Computed values

ZrTiW (Imma) | r2SCAN meta-GGA | mean Bader basin volume (Zr): 16.8 Å³ | mean Bader basin volume (Ti): 13.1 Å³ | mean Bader basin volume (W): 25.9 Å³